Computed values

With r²SCAN, we obtain for an O atom (bonded to 1 In, 2 Ga and 1 Zn; 2.79 Å from the defect) at an O vacancy holding two H (charge +2; as one H on metal and a hydroxyl; the missing O was bonded to 3 Ga; nearest metals Ga at 1.6 Å, Ga at 2.1 Å, Ga at 2.7 Å, Ga at 2.9 Å and In at 3.4 Å) in melt-quenched amorphous InGaZnO4 (quench rate 3 K/ps) (remark: such values missed their lab check; a learned potential made the glass; includes a lasting rearrangement of the glass; the sign means little, as η is near 1) a quadrupole coupling C_Q of ¹⁷O of 3.05 MHz and a field-gradient asymmetry η of 0.90.